According to r2SCAN+rVV10 on rescaled PBEsol geometries, the close-packed steps (A and B in turn) on the (0001) surface of Co in P63/mmc (unreconstructed, one layer high) (remark: not checked against measurements; fitted to a few narrow terraces) has a step-step repulsion coefficient A (in an energy per length of A/w² for terraces of width w) of -190 meV Å.